Simulation summary

Calculations on the (010) surface of TaNbO5 (space group Cm) (9.6 Å film) with r²SCAN yield an E_vac − E_VBM of 6.51 eV.

Calculations on a (110)-oriented surface of B1 LiH (film thickness 9.8 Å) with rSCAN yield an E_vac − E_VBM of 4.49 eV.

With r²SCAN, we obtain for a (100)-oriented surface of ordered Zr0.5Ti0.5O2 (space group I-4m2, tetragonal) (film thickness 7.8 Å) an E_vac − E_VBM of 7.07 eV.

Calculations on the (100) surface of Ga2AlAs2Sb (space group Imm2) (8.4 Å film) with GGA-PBE yield an E_vac − E_VBM of 4.80 eV.